Calculated properties

r²SCAN on HSE06 geometries gives the P–La complex (P_Si–La_Hf) in hafnium(IV) silicate (space group I4_1/amd) (q = -1, S = 1/2, approximately C1 symmetry) (remark: this charge is never the stable one) a N↑ − N↓ summed over all Hf atoms of 0.04 electrons, a N↑ − N↓ summed over all La atoms of 0.00 electrons, a N↑ − N↓ summed over all O atoms of 0.46 electrons, a N↑ − N↓ summed over all P atoms of 0.48 electrons and a N↑ − N↓ summed over all Si atoms of 0.01 electrons.
rev-vdW-DF2 gives CHCHCHC* → CCHCHC* + H* on the Mo/Si-terminated (110) surface of tetragonal MoSi2 (remark: this method missed its lab check) a transition-state energy relative to the adsorbed reactant of 0.77 eV.
r²SCAN ΔSCF gives the H–Mg complex (H_i–Mg_Ga) in gallium monoarsenide (charge 0, atom: As with 3 Ga at 2.42 to 2.43 Å and 1 Mg at 2.48 Å, 2.5 Å from the defect) (remark: such values missed their lab check; one k-point can split like atoms by about 0.3 eV) a change in arsenic 3d binding energy from its perfect-crystal value of -0.39 eV, an initial-state component of the arsenic 3d XPS chemical shift, referenced to the defect-free host of -0.49 eV and a final-state term of the As 3d CLS (referenced to the defect-free bulk) of 0.10 eV.
hybrid DFT (HSE06) gives B on Ge's site in Ge4SeS3 (space group P-1) (an ordered alloy, on the 2i site with 2 S + 1 Se neighbours at a mean 2.47 Å) a nearest-neighbour distance dNN of B (neighbour: S), charge +1 of 1.80 Å, a magnitude of the B displacement from its lattice site for defect charge +1 of 1.14 Å, a nearest-neighbour distance dNN of B (neighbour: S), charge -1 of 1.88 Å and a magnitude of the B displacement from its lattice site for defect charge -1 of 1.56 Å.